Simulation summary

compound  case  theory  remark  mean cation–anion bond length in cation layer 1 (numbered from the surface, average of the two faces) [Å]  mean cation–anion bond length in cation layer 2 (numbered from the surface, average of the two faces) [Å]  mean cation–anion bond length in cation layer 3 (numbered from the surface, average of the two faces) [Å]
free-standing (100) slab of nonpolar orthorhombic (Pbcn) HfO2 with 6 cation layers  indexed on a 4.9 × 5.7 × 5.2 Å cell, at -1.5% biaxial strain, bare  r²SCAN+rVV10  not checked against measurements  2.013  2.079  2.077
slab model of the tetragonal Hf0.5Zr0.5O2 (110) surface (P42/nmc, free-standing, 6 cation layers)  indexed on a 3.6 × 3.6 × 5.2 Å cell, Hf and Zr in alternate planes, 1×2 cell, bare, held to its symmetry  r²SCAN+rVV10  not checked against measurements; keeps its phase only while its symmetry is held  2.079  2.133  2.151
a free-standing (010) film of 6 cation layers cut from monoclinic (P21/c) ZrO2  with 1 × (O replaced by NH) on each face per 27 Å² cell  r²SCAN+rVV10  not checked against measurements  2.116  2.148  2.138